First-principles data

| Formula | Case | Theory | Maximum host-atom displacement Δr_max [Å] |
|---|---|---|---|
| SD-Li2PNO2 | neutral N vacancy (V_N), 48-atom supercell | r2SCAN | 0.114 |